Simulation summary

1. bare W(110), HfCl4 adsorbed on a full inhibitor layer of p-toluidine (bound by toluidine → C7H8N* + ½ H2; 2.0 per nm²), 1.48 nm² cell: transition-state theory on optB88-vdW//r2SCAN+rVV10 (remark: not checked against measurements; with estimated vibrations) activation energy of non-dissociative desorption at 250 °C (Arrhenius) 1.25 eV, 150 °C rate constant for desorption as the intact molecule, as log10(k/s⁻¹) 3.4, 250 °C rate constant for desorption as the intact molecule, as log10(k/s⁻¹) 6.2, 350 °C rate constant for desorption as the intact molecule, as log10(k/s⁻¹) 8.2
2. α-cristobalite SiO2(101) with 4.9 NH2 per nm², RuO4 adsorbed, 1.63 nm² cell: transition-state theory on HSE06-D3(BJ)//r2SCAN+rVV10 (remark: not checked against measurements; the slab has a lower form; the surface is metastable, as it has a lower form) activation energy of non-dissociative desorption at 250 °C (Arrhenius) 0.36 eV, 150 °C rate constant for desorption as the intact molecule, as log10(k/s⁻¹) 11.4, 250 °C rate constant for desorption as the intact molecule, as log10(k/s⁻¹) 12.3, 350 °C rate constant for desorption as the intact molecule, as log10(k/s⁻¹) 12.8
3. a-Al2O3 (7.2 OH/nm²), Mo(CO)6 adsorbed on a full inhibitor layer of butylamine (bound by BuNH2 + OH* → C4H10N* + H2O; 3.6 per nm²), less one molecule per cell,, 1.11 nm² supercell: transition-state theory on ωB97M-V//r2SCAN+rVV10 (remark: not checked against measurements; one patch of a glass that a learned potential made; the slab has a lower form; with estimated vibrations) activation energy of non-dissociative desorption at 250 °C (Arrhenius) 0.62 eV, 150 °C rate constant for desorption as the intact molecule, as log10(k/s⁻¹) 9.0, 250 °C rate constant for desorption as the intact molecule, as log10(k/s⁻¹) 10.4, 350 °C rate constant for desorption as the intact molecule, as log10(k/s⁻¹) 11.4
4. a-HfO2 (6.7 OH/nm²), (cyclopentadienyl)tris(dimethylamido)hafnium adsorbed on a full inhibitor layer of bis(dimethylamino)dimethylsilane (bound by SiMe2(NMe2)2 + H* → SiC4H12N* + C2H7N; 1.7 per nm²), less one molecule per cell,, 1.19 nm² supercell: transition-state theory on ωB97M-V//r2SCAN+rVV10 (remark: not checked against measurements; one patch of a glass that a learned potential made; with estimated vibrations) activation energy of non-dissociative desorption at 250 °C (Arrhenius) 1.47 eV, 150 °C rate constant for desorption as the intact molecule, as log10(k/s⁻¹) 1.6, 250 °C rate constant for desorption as the intact molecule, as log10(k/s⁻¹) 4.9, 350 °C rate constant for desorption as the intact molecule, as log10(k/s⁻¹) 7.2
5. pristine Cu(111), tetrakis(dimethylamido)hafnium adsorbed on a full inhibitor layer of iodoethane (bound by EtI → C2H5* + I*; 2.7 per nm²), 1.48 nm² supercell: transition-state theory on r2SCAN+rVV10 (remark: not checked against measurements; with estimated vibrations) activation energy of non-dissociative desorption at 250 °C (Arrhenius) 0.63 eV, base-10 logarithm of the Arrhenius A factor for non-dissociative desorption in s⁻¹ at 250 °C 19.1, 150 °C rate constant for desorption as the intact molecule, as log10(k/s⁻¹) 11.5, 250 °C rate constant for desorption as the intact molecule, as log10(k/s⁻¹) 13.0
6. a-Si3N4 surface bearing 4.3 NH2 groups and 4.3 NH groups per nm², tris(acetylacetonato)ruthenium adsorbed on a full inhibitor layer of acetic acid (bound by AcOH + NH2* → C2H3O2* + NH3; 4.3 per nm²), less one molecule per cell,, 1.16 nm² supercell: transition-state theory on optB88-vdW//r2SCAN+rVV10 (remark: not checked against measurements; one patch of a glass that a learned potential made; the slab has a lower form; with estimated vibrations) activation energy of non-dissociative desorption at 250 °C (Arrhenius) 1.44 eV, 150 °C rate constant for desorption as the intact molecule, as log10(k/s⁻¹) 2.1, 250 °C rate constant for desorption as the intact molecule, as log10(k/s⁻¹) 5.4, 350 °C rate constant for desorption as the intact molecule, as log10(k/s⁻¹) 7.6
7. hydroxylated m-ZrO2(-111) slab carrying 4.5 bridging OH per nm², MoCl5 adsorbed on a full inhibitor layer of acetic acid (bound by AcOH + OH* → C2H3O2* + H2O; 4.5 per nm²), 1.33 nm² supercell: transition-state theory on rev-vdW-DF2//r2SCAN+rVV10 (remark: not checked against measurements; with estimated vibrations) activation energy of non-dissociative desorption at 400 °C (Arrhenius) 0.46 eV, 250 °C rate constant for desorption as the intact molecule, as log10(k/s⁻¹) 12.0, 400 °C rate constant for desorption as the intact molecule, as log10(k/s⁻¹) 13.1
8. pristine Mo(110), bis(ethylcyclopentadienyl)ruthenium adsorbed on a full inhibitor layer of trimethoxy(propyl)silane (bound by Si(nPr)(OMe)3 → SiC5H13O2* + CH2O* + ½ H2; 2.0 per nm²), 1.54 nm² supercell: transition-state theory on optB88-vdW//r2SCAN+rVV10 (remark: not checked against measurements; with estimated vibrations) activation energy of non-dissociative desorption at 250 °C (Arrhenius) 0.86 eV, 150 °C rate constant for desorption as the intact molecule, as log10(k/s⁻¹) 7.9, 250 °C rate constant for desorption as the intact molecule, as log10(k/s⁻¹) 9.9, 350 °C rate constant for desorption as the intact molecule, as log10(k/s⁻¹) 11.2
9. clean TiN(100) surface, MoO2Cl2 adsorbed on a full inhibitor layer of butanal (bound by butanal → C4H7O* + ½ H2; 5.6 per nm²), 1.78 nm² supercell: transition-state theory on r2SCAN+rVV10 (remark: not checked against measurements; it binds more strongly between the inhibitors; rates may be too high at low temperature; with estimated vibrations) activation energy of non-dissociative desorption at 400 °C (Arrhenius) 0.45 eV, base-10 logarithm of the Arrhenius A factor for non-dissociative desorption in s⁻¹ at 400 °C 16.4, 250 °C rate constant for desorption as the intact molecule, as log10(k/s⁻¹) 12.1, 400 °C rate constant for desorption as the intact molecule, as log10(k/s⁻¹) 13.1
10. pristine Ru(0001), bis(2,4-dimethylpentadienyl)ruthenium adsorbed on a full inhibitor layer of aniline (bound by aniline → C6H6N* + ½ H2; 1.9 per nm²), 1.57 nm² supercell: transition-state theory on optB88-vdW//r2SCAN+rVV10 (remark: not checked against measurements; with estimated vibrations) activation energy of non-dissociative desorption at 250 °C (Arrhenius) 1.06 eV, 150 °C rate constant for desorption as the intact molecule, as log10(k/s⁻¹) 6.3, 250 °C rate constant for desorption as the intact molecule, as log10(k/s⁻¹) 8.7, 350 °C rate constant for desorption as the intact molecule, as log10(k/s⁻¹) 10.4
11. model native oxide of Cu: Cu2O(100), bridging OH coverage 5.6 per nm², methoxo(methyl)bis(methylcyclopentadienyl)hafnium adsorbed, 1.43 nm² supercell: transition-state theory on HSE06-D3(BJ)//r2SCAN+rVV10 (remark: not checked against measurements) activation energy of non-dissociative desorption at 250 °C (Arrhenius) 1.23 eV, 150 °C rate constant for desorption as the intact molecule, as log10(k/s⁻¹) 4.9, 250 °C rate constant for desorption as the intact molecule, as log10(k/s⁻¹) 7.7, 350 °C rate constant for desorption as the intact molecule, as log10(k/s⁻¹) 9.6, 450 °C rate constant for desorption as the intact molecule, as log10(k/s⁻¹) 10.9
12. pristine Pt(111), tetrakis(dimethylamido)hafnium adsorbed on a full inhibitor layer of 3-hexyne (bound by hexyne → C6H9* + ½ H2; 3.0 per nm²), less one molecule per cell,, 1.67 nm² supercell: transition-state theory on optB88-vdW//r2SCAN+rVV10 (remark: not checked against measurements; with estimated vibrations) activation energy of non-dissociative desorption at 250 °C (Arrhenius) 1.12 eV, 150 °C rate constant for desorption as the intact molecule, as log10(k/s⁻¹) 5.7, 250 °C rate constant for desorption as the intact molecule, as log10(k/s⁻¹) 8.3, 350 °C rate constant for desorption as the intact molecule, as log10(k/s⁻¹) 10.0